First-principles data

| Formula | System | Method | r(Mn-C) between the central atom and the ligand [Å] | r(Mn-N) between the central atom and the ligand [Å] | q_IAO of the central Mn [e] | q(Mn) of the central atom from Bader analysis [e] |
|---|---|---|---|---|---|---|
| gaseous Mn(dmp)2 | dmp: 3-dimethylaminopropyl | PBE0-D3(BJ) | 2.128 | 2.325 | 1.19 | 1.19 |